[r2SCAN+rVV10] AsCsMn2Po [Cmcm, No. 63]: max. atomic moment = 4.07 Bohr magnetons, magnetization = 0.00 T, energy gain of the FM state over the most stable alternative spin configuration = -364.9 meV per magnetic atom
[DFT-PBE] CeHSe [P6_3/mmc, No. 194]: bulk modulus B0 = 63 GPa
[DFT-r2SCAN] BrIrTe [P-3m1, No. 164]: ΔHf = -0.34 eV/atom
[r2SCAN+rVV10] Bi3Cs3La2 [Pmmn, No. 59]: mean atomic volume = 49.1 Å³ per atom
[DFT-PBE] AgAuF6 [P4_2/mcm, No. 132]: ΔHf = -1.02 eV/atom
[DFT-r2SCAN] Ba3CuO5Pd [Imma, No. 74]: calculated band-gap energy = 0.30 eV
[DFT-r2SCAN] EuO5TiY [P2_1/m, No. 11]: density = 5.61 g/cm3, cohesive energy Ec = 6.66 eV/atom
[DFT-PBE] Cu3NbPdS4 [P-42m, No. 111]: ΔHf = -0.45 eV/atom
[DFT-HSE06] Mn2Sb2Sr [I4_1md, No. 109]: calculated smallest valence-to-conduction band separation at the same k-point = 1.12 eV, density = 5.02 g/cm3
[DFT-PBE] B5LiS2 [I422, No. 97]: net magnetic moment μ = 0.00 μB/atom
[DFT-PBE] AgCrS2 [C2/m]: calculated band-gap energy = 0.83 eV
[DFT-r2SCAN] La5Pb3Sb [P6_3/mcm, No. 193]: net magnetic moment μ = 0.00 μB/atom